Calculated properties

At the RPBE//r2SCAN+rVV10 level, the reaction Al* + F* + HCOOH(g) → Al(HCOO)* + HF(g) at a top Al atom (originally bonded to 4 F and 2 O) on amorphous AlOF (in a rebuilt form of the surface, 1.39 nm² cell) (remark: not checked against measurements; one site of one small amorphous model) shows a reaction energy of the ligand's uptake of -0.37 eV.

According to RPBE//r2SCAN+rVV10, the removal of one surface atom as GaCl3(g) on slab of GaN(0001) passivated with OH on ¾ of its uppermost Ga atoms and H2O on the remaining ¼, at an added HCl coverage of 5.7 per nm² (surface unit cell of 1.05 nm²) (remark: not checked against measurements; a rebuilt layer, which a real surface needn't reach; an upper bound; the polar slab has an unscreened field; the starting surface has a lower form) has a minimum removal energy over the sites sampled, any ligands coming from the surface of 0.95 eV.

At the PBEsol ΔSCF on r2SCAN+rVV10 geometries level, a Cl atom (bonded to 3 W of the surface; one of 2 alike) of the adsorbed product of the step MoO2Cl* → MoO2* + Cl* (earlier: MoO2Cl2 dissociates at its bond to Cl) on clean W(110) surface (at a coverage of 0.88/nm²) (remark: not checked against measurements; the product may have lower forms) shows a Cl 2p3/2 core-electron binding energy shift (ΔCEBE) relative to Cl bound to Mo in an isolated MoO2Cl2 molecule once the adsorbate-free substrate's work function is added of -1.97 eV.

According to PBE0-D3(BJ)//ωB97X-D3(BJ), the electron-attachment-induced cleavage of vapor-phase SiI3 into neutral SiI2 and the atomic iodine anion (remark: not checked against measurements) has a thermochemical reaction threshold ΔE(0 K) of -1.20 eV.

According to HSE06 on r2SCAN geometries, a Zn atom (bonded to 4 O at 1.90 to 2.05 Å) in amorphous InGaZnO4 (cooled at 3 K/ps) (defect-free, quenched sample 1) (remark: such values missed their lab check; a learned potential made the glass) has a nuclear quadrupole coupling constant C_Q of ⁶⁷Zn of 27.8 MHz.

At the ωB97M-V//PBE0-D3(BJ) level, the gas-phase reaction [SrBr2]2 → 2 SrBr2 (remark: not checked against measurements) shows a ΔH_diss at 298 K of 224.0 kJ/mol, a free energy change ΔG for the reaction at 298 K, 1 bar of 170 kJ/mol, a free energy change ΔG for the reaction at 500 K, 1 bar of 130 kJ/mol and a free energy change ΔG for the reaction at 700 K, 1 bar of 91 kJ/mol.

According to r2SCAN+rVV10, one NO molecule in amorphous SiC:H dielectric whose H atomic fraction is 42% (represented by Si40C44H60) (saddle point at a single cell's diffusion bottleneck, whose center is 1.58 Å from the closest atom of the guest-free glass, closest contact d(N–H) = 1.41 Å) (remark: the glass is a bond-switching model; the search can miss sites where the gas takes an electron or reacts; for the intact gas, which may also react with the glass; what the saddle joins is unconfirmed; the gas is partly an ion, which semilocal DFT favours; the top is approximate, as no saddle converged) has a maximum guest harmonic frequency in the frozen-host approximation of 1680 cm⁻¹, a harmonic vibrational frequency of the guest's 2nd highest mode with the glass atoms frozen of 470 cm⁻¹, a 3rd highest guest harmonic frequency in the frozen-host approximation of 230 cm⁻¹, a 4th largest harmonic wavenumber of the guest species with the host immobilized of 190 cm⁻¹ and a 5th largest harmonic wavenumber of the guest species with the host immobilized of 160 cm⁻¹.

According to HSE06 on r2SCAN geometries, an O atom (bonded to 4 In; 3.30 Å from the defect) at interstitial H (charge -1; as a hydroxyl; nearest metals In at 2.7 Å, In at 2.8 Å, In at 2.8 Å, In at 2.8 Å and In at 2.9 Å) in amorphous In-Zn oxide (In:Zn = 5:1) (remark: such values missed their lab check; a learned potential made the glass; metals trap two of the electrons, and in HSE06 such forms are almost never as stable as charge +1; includes a lasting rearrangement of the glass) has a ¹⁷O quadrupolar coupling constant C_Q of 3.15 MHz.

According to r2SCAN on r2SCAN+rVV10 geometries, a C atom (bonded to 3 H and O; one of 4 alike) of intact adsorbed Ti(OMe)4 on clean Si(100)-p(2×2) surface with asymmetric dimers (at a coverage of 0.85/nm²) (remark: less sure, as electrons probably drifted into a level that the hole pulls down) has a QTAIM charge of C in the presence of the core hole, including the hole's charge of -0.55 e and an adsorbate Bader electron gain in the core-hole state (overstates charge transfer) of 0.31.

At the PBE0-D3(BJ)/SMD//B3LYP-D4 with no outer waters and a literature proton hydration energy level, the aqueous equilibrium [Ru(C6H5O7)(H2O)3] ⇌ [Ru(C6H5O7)(OH)(H2O)2]⁻ + H⁺ (ligand, in any protonation state: citrate) (remark: the same calculation in ωB97M-V/SMD missed its lab check; the method's mean absolute error on like measurements is 4.1 log units) shows a dissociation constant (pKa, 25 °C) of 5.5.

At the r2SCAN+rVV10 level, a surface Mo atom (bonded to O and 10 Mo, and to F of the adsorbate; 1.1 Å below the adsorbate-free surface's top heavy atom; one of 3 alike) beside intact adsorbed hexafluorobutadiene on Mo(110) with half a monolayer of O adsorbed at three-fold hollows in a (2×1) pattern (at a coverage of 0.89/nm²) (remark: a bond of the surface opens) shows a Mo-O bond distance of 2.05 Å, a min. Mo-Mo bond distance of 2.61 Å, a longest Mo–Mo bond of 3.19 Å and a length of the Mo-F bond to the adsorbed species of 2.33 Å.

According to HSE06, interstitial H near the interface of amorphous Al2O3 on amorphous SiO2 (1.5 Å into the amorphous SiO2 from interface 2, bonded to 1 O at charge +1, bonded to 1 Al at charge -1, Fermi level at the VBM of amorphous Al2O3, against H2 molecules) (remark: one site in one model; not checked against measurements) has a formation energy of the defect with charge q = +1 of -3.34 eV and a formation energy of the defect with charge q = -1 of 4.68 eV.

At the RPBE ΔSCF on r2SCAN+rVV10 geometries level, an N atom (in NH2; bonded to 2 H, and to 2 Ir of the surface; one of 2 alike) of the adsorbed product of the step N2H4 → NH2* + NH2* (N2H4 dissociates at its N-N bond) on clean Ir(111) surface (at a coverage of 0.98/nm²) (remark: not checked against measurements; the product may have lower forms) shows a N 1s core-level shift relative to N bonded to 2 H and one N in gas-phase N2H4 after adding the work function of the adsorbate-free surface of -1.91 eV.

At the r2SCAN level, a freestanding 0.48 nm thick membrane with (111) surface orientation, made of Nb (Im-3m, cubic) (5-monolayer film, J ∥ [10-1], 300 K) (remark: not checked against measurements) shows a ballistic conductance normalised to width of 3.95 G₀/nm, a Sharvin conductance per unit area of 0.639 ×10¹⁵ S/m², a bulk-normalized ballistic conductance per area of 0.346 and an electrical conductivity normalized to the bulk value for the same constant relaxation time of 0.202.

At the r2SCAN ΔSCF on r2SCAN+rVV10 geometries level, an F atom (in a molecule with no bond to the surface; bonded to C; F-C 1.36 Å; one of 2 alike) of intact adsorbed hexafluorobutadiene on amorphous SiO2 with 4.1 OH groups/nm² (at a coverage of 0.69/nm²) (remark: not checked against measurements; one small patch, and a learned potential made the glass; the surface is metastable, as it has a lower form) shows a ΔBE(F 1s) vs. F bonded to C at 1.35 Å in C4F6(g) of -0.67 eV, an initial-state part of the F 1s shift (relative to F bonded to C in gaseous C4F6, 1.35 Å from its heavy neighbour) of 0.18 eV and a final-state (screening) part of the F 1s shift (relative to F bonded to C in gaseous C4F6, 1.35 Å from its heavy neighbour) of -0.85 eV.

At the PBE0-D3(BJ)//ωB97X-D3(BJ) level, the gas-phase ion-pair formation e⁻ + tBuOH → CH3C(CH2)(CH3)OH⁺ (rearranged) + H⁻ + e⁻ (parent molecule: tert-butanol) (remark: not checked against measurements) shows a thermochemical reaction threshold ΔE(0 K) of 9.40 eV.

At the r2SCAN level, O vacancy with added H near the amorphous HfO2/amorphous InGa3Zn2O8 interface (2.0 Å from interface 1 on the amorphous HfO2 side) (remark: one site in one model; one charge is only metastable; the passivant doesn't stay bonded at the defect; includes a wider rearrangement of the stack; the same calculation in HSE06 missed its lab check) shows a (+3/+1) charge transition level above the VBM of amorphous InGa3Zn2O8 of 3.10 eV.

At the r2SCAN+rVV10 level, the reaction Si-CH3 + H2 → Si-H + CH4 of one molecule with one Si-CH3 bond in hydrogenated amorphous silicon carbonitride (SiCN:H) with 39% H (modelled as Si36N22C28H54) (at one 1.88 Å bond picked as typical, with the attacked Si bonded to 4 C, and the leaving C to 3 H and 1 Si at angles of 107°, 113° and 115° to the bond, before the molecule comes) (remark: the glass is a bond-switching model) shows a Bader charge on the attacked Si atom of 2.78 e and a Bader charge on the leaving C atom of -0.73 e.

According to LAK on r2SCAN geometries, an O atom (bonded to 2 Ga and 1 Zn; 2.63 Å from the defect) at an O vacancy holding one H (charge -1; as H on metal; the missing O was bonded to 3 Ga; nearest metals Ga at 1.6 Å, Ga at 1.8 Å, Ga at 2.1 Å, Ga at 3.4 Å and Ga at 3.4 Å) in amorphous gallium zinc oxide with an atomic Ga:Zn ratio of 5:1 (remark: such values missed their lab check; a learned potential made the glass; metals trap two of the electrons, and in HSE06 such forms are almost never as stable as charge +1) has a ¹⁷O quadrupolar coupling constant C_Q of 3.90 MHz.

According to r2SCAN + T-matrix and Boltzmann transport, a substitutional fluorine impurity at the carbon site in zinc-blende SiC (q = +1, F relaxed off-site, no electron–phonon scattering, defect density 1e20 cm⁻³) (remark: this method missed its lab check on dopants that give free carriers; the defect's scattering is probably a little low; may not be converged in the phonon mesh; its structure depends on the supercell's size) has a phonon thermal conductivity at room temperature with mean free paths limited to 20 nm by boundary scattering of 28.3 W m⁻¹ K⁻¹, a phonon thermal conductivity at room temperature with mean free paths limited to 100 nm by boundary scattering of 57.1 W m⁻¹ K⁻¹ and a phonon thermal conductivity at room temperature with mean free paths limited to 1000 nm by boundary scattering of 91.8 W m⁻¹ K⁻¹.

At the PBEsol level, an isolated Cu adatom on Ru(0001) with 25% Al in the top layer (remark: the added element's arrangement is assumed) shows a shortest distance to an Ru atom at the transition state of the lowest-barrier hop of 2.38 Å, a height h at the TS of the most favorable hop, above the top atom of the clean surface of 1.76 Å, a Bader charge at the saddle point for the most favorable hop of -0.21 e and an absolute Hirshfeld spin moment of the adatom at the saddle point of the easiest hop of 0.00 Bohr magnetons.

At the r2SCAN level, a substitutional arsenic impurity at the nitrogen site in wurtzite AlN (P6_3mc, hexagonal) (most stable configuration of each charge state) (remark: not checked against measurements) shows a charge-state transition level (+1/0) referenced to the VBM of 0.78 eV, a rate of change with pressure of E_T − E_V for the (+1/0) level of 7 meV/GPa and a ∂(E_CBM − ε(+1/0))/∂P of 35 meV/GPa.

At the binary-encounter-Bethe (BEB) theory on Hartree-Fock orbitals with an ωB97M-V threshold level, gaseous VOBr3 (name: tribromooxovanadium) (remark: not checked against measurements; Hartree-Fock's electronic state may differ from DFT's) shows a total cross section for ionization by electron impact at 100 eV of 14.2 Å², a total cross section for ionization by electron impact at 200 eV of 11.2 Å², a total cross section for ionization by electron impact at 500 eV of 6.55 Å² and a total cross section for ionization by electron impact at 1000 eV of 3.97 Å².

At the PBEsol level, C interstitial at the coincidence-site-lattice interface between tetragonal MoSi2(110) and Ti-terminated TiN(111) (areal solute density 1/0.71 nm⁻², commensurate 4:9 surface cells, θ = 0.1°, ε(TiN) = 0.9%, 0.6%) (remark: not checked against measurements; an idealized interface, with no sites tried inside the TiN) shows an interstitial segregation energy from bulk MoSi2 at the lowest-energy segregation site (negative if exothermic) of -3.51 eV.

According to PBEsol, tungsten substituted for titanium at the (131) twin boundary in C54-structured TiSi2 (solute coverage of one atom per 0.73 nm², a < b < c setting) (remark: not checked against measurements) has a solute-induced change in the work of separation per solute atom in the Rice-Wang model, lowest-energy site on either fracture surface (negative = embrittling) of -0.08 eV.

According to r2SCAN+rVV10, a free-standing (110) slab of polar orthorhombic (Pca21) Hf0.5Zr0.5O2 with 8 cation layers (bare slab strained biaxially to -3%, with c as the polar axis and Hf planes alternating with Zr planes) (remark: not checked against measurements; it may have no barrier to the lower form; only metastable) has an in-plane surface stress τ in the direction of the 4.91 Å cell vector (positive in tension) of -3.68 N/m, a surface stress in the in-plane direction orthogonal to the 4.91 Å edge of the surface cell (positive values tensile) of 1.08 N/m and a shear surface stress along the 4.91 Å cell edge (absolute value) of 0.02 N/m.

At the detailed balance with unit sticking on r2SCAN+rVV10//rev-vdW-DF2 level, CpH adsorbed on Si-terminated TiSi(210) (axes b < c < a) (remark: the same calculation in rev-vdW-DF2 missed its lab check on binding energies) shows a log10 of the thermal desorption rate constant k_des in s⁻¹ at 200 °C of 7.7, a log10 of the thermal desorption rate constant k_des in s⁻¹ at 300 °C of 9.5 and a log10 of the thermal desorption rate constant k_des in s⁻¹ at 400 °C of 10.6.

According to PBEsol, a fluorine interstitial in fcc Pt (most stable configuration on the diffusion path) (remark: this method missed its lab check) has a diagonal component of the isotropic elastic dipole tensor, P_11 = P_22 = P_33 (positive for lattice expansion) of 28.0 eV.

At the CCSD(T)//ωB97X-D3(BJ) level, electron-impact ion-pair formation from gas-phase Rh(C2H4) giving C2H4⁺ + Rh⁻ (remark: not checked against measurements; an atom's spin-orbit lowering may be too small) shows a thermochemical reaction threshold ΔE(0 K) of 11.12 eV.

At the r2SCAN+rVV10 level, ZrO2, tetragonal, S.G. P42/nmc, cation sites 12.5% Sc and 12.5% Nb (no applied stress, one SQS realization with cell contents Zr24Sc4Nb4O64) (remark: not checked against measurements) shows a calculated bandgap (counting any defect levels) of 3.77 eV.

At the HSE06 level, an O vacancy with added 2 H near the interface of amorphous Al2O3 on amorphous InGaZnO4 (1.4 Å into the amorphous Al2O3 from interface 2) (remark: one site in one model; a nearby site is lower; a lower state of another sort isn't counted; a lower structure may be missing; the passivant doesn't stay bonded at the defect; includes a wider rearrangement of the stack; an unsure charge correction; not checked against measurements) shows a ΔE of the passivation reaction with H2 molecules as reference, E_F = midgap of a-InGaZnO4 (ΔE < 0 exothermic) of -3.26 eV.

According to PBE0-D3(BJ) on r2SCAN+rVV10 geometries, the reaction Si-O + H2O → Si-OH + H-O of one molecule with one Si-O bond in amorphous organosilicate dielectric (SiCOH) averaging 0.67 methyl groups per silicon atom (simulated as Si27C18O45H54) (mean value for 3 representative bonds) (remark: the same calculation in r2SCAN+rVV10 missed its lab check on reaction energies; the glass is a bond-switching model) has an energy of the product minus that of the free molecule plus the empty glass of 0.08 eV.